Computed values

amorphous Ga-Zn oxide (Ga:Zn = 1:5), O atom (neighbours Ga at 1.85 Å (which has 4 O), Zn at 1.93 Å (4 O), Zn at 1.96 Å (4 O); 3.1 Å from the defect) at an O vacancy (charge 0; the missing O was bonded to 4 Zn; nearest metals Zn at 1.6 Å, Zn at 1.7 Å, Zn at 1.9 Å, Zn at 2.4 Å and Zn at 3.1 Å) by r2SCAN with a full core hole (remark: such values missed their lab check; a learned potential made the glass) => shift of the onset of the O K-edge absorption (relative to the same atom without the defect) -0.20 eV, shift of the centroid of the O K-edge absorption (relative to the same atom without the defect) 0.23 eV